First-principles data

1. Hf-doped SrTiO3 perovskite (4 Hf replacing Ti per 8 f.u.), one quasi-random cell, stress-free, space group Cc: r²SCAN+rVV10 (remark: not checked against measurements) largest displacement of O from its ideal site 0.50 Å